Computed values

Bi3 La3 Lu1 Sb3 Y2 in Cm by r²SCAN -> formation energy -1.31 eV per atom
CsRbAu2Te2Se4 in C2 by PBEsol+D3(BJ) -> formation energy -0.39 eV per atom
Cu1 Ga2 Li1 S2 Se2 in C2 by rMS-RPBEl (remark: doubtful: it includes the strain energy of another functional's geometry) -> formation energy -0.67 eV per atom
Cr6 N2 Pd1 Pt1 in Fm-3m by LDA -> formation energy -0.40 eV per atom
Br1 H2 I1 Sr2 in P4mm by PET-MAD-S 1.6+D3(BJ) (machine-learned potential) -> formation energy -1.63 eV per atom
N3 Na1 in R-3m by LDA -> formation energy -0.32 eV per atom; vs measured: formation enthalpy 21.7 kJ/mol (298.15 K)
As1 Ga4 In3 P6 in R3m by optB88-vdW (remark: doubtful: it includes the strain energy of another functional's geometry) -> formation energy -0.30 eV per atom
Br4 Li2 Zn1 in I-4 by HSE06 -> formation energy -1.46 eV per atom